First-principles data

r²SCAN + SOC gives holes in VAs2 (C2/m) (remark: The undoped crystal's own electrons and holes change the coefficient by 10 μV/K or more up to 10²¹ per cm³ at 300 K, up to 10²¹ at 600 K and up to 10²¹ at 900 K, and the second set's often at heavier doping and lower temperature too. Those values, of which some even have their sign reversed, hang on the overlap, and on giving electrons and holes the same relaxation time. r2SCAN can close a real gap. HSE06 gives these bands no gap) a S (300 K, doping 1e+18 cm⁻³) of -22 μV K⁻¹, a S (300 K, doping 1e+19 cm⁻³) of -21 μV K⁻¹, a S (300 K, doping 1e+20 cm⁻³) of -15 μV K⁻¹ and a S (300 K, doping 1e+21 cm⁻³) of 36 μV K⁻¹.
DFT (r2SCAN) predicts that CdAl4As4S (R3m, no. 160) has a root-mean-square displacement of Cd along one axis at 0 K of 0.045 angstrom, a root-mean-square displacement of Al along one axis at 0 K of 0.052 angstrom, a root-mean-square displacement of As along one axis at 0 K of 0.041 angstrom and a root-mean-square displacement of S along one axis at 0 K of 0.052 angstrom.